Calculated properties

Task: estimate the r2SCAN meta-GGA result for phosphorus atom replacing aluminum at the Σ3 [1-10](112) symmetric tilt grain boundary in NiAl of CsCl type (Γ = 1/0.80 atoms/nm²) (remark: not checked against measurements).
Answer: ΔE_seg for the lowest-energy segregation site, bulk NiAl substitutional reference (negative = attractive) -0.39 eV

Q: What does r2SCAN meta-GGA give for Si substituting for Ni at the coincidence interface of NiAl(110) with O-terminated α-quartz SiO2(0001) (one solute atom per 1.74 nm², matched at 15:8 surface cells, rotated by 30°, SiO2 strained by 2.9% and 0.8%) (remark: not checked against measurements; an idealized interface, with no sites tried inside the SiO2; the partner has distorted)?
A: The ΔE_seg for the lowest-energy segregation site, bulk NiAl substitutional reference (negative = attractive) is -3.40 eV.

Task: estimate the r2SCAN meta-GGA result for the Si-for-Al substitution at the coincidence-type interphase boundary between (110)-oriented NiAl and (0001)-oriented Ru (solute coverage 1 atom per 0.93 nm², 8:15 coincidence cell, 30° rotation, Ru strained -0.2% and -2.2%) (remark: not checked against measurements; an idealized interface, with no sites tried inside the Ru).
Answer: ΔE_seg for the lowest-energy segregation site, bulk NiAl substitutional reference (negative = attractive) -0.23 eV

Q: What does r2SCAN meta-GGA give for phosphorus on Ni sites in the NiAl(110) / Ta-terminated WC-type TaN(0001) coincidence interface (most open Ni site substituted (one solute per 1.51 nm²), 13:20 commensurate cells, misorientation 16.1°, TaN strains 1.5% and -0.6%) (remark: not checked against measurements; an idealized interface, with no sites tried inside the TaN)?
A: The E_seg relative to a substitutional site in bulk NiAl (negative if bound) is -1.56 eV.